Computed values

According to r2SCAN, Ca2MgCdO4 (#65) has a density of 4.669 g cm⁻³, a mean nearest-neighbour distance of 2.269 Å, a cell length a of 6.584 Å, a cell length b of 9.261 Å, a c of 3.277 Å and an avg. distance from Mg to its 6 NNs of 2.229 Å.